| crystal | space group | case | theory | result |
|---|---|---|---|---|
| Co3Pt | I4/mmm | -1.5% uniaxial strain along [001] | DFT-PBEsol | magnetic moment per atom 1.38 μB/atom |
| Al9 Cu4 Ni2 | #164 | at 10 GPa | DFT-PBEsol | DOS within ~0.4 eV of E_F 0.220 states/eV per atom |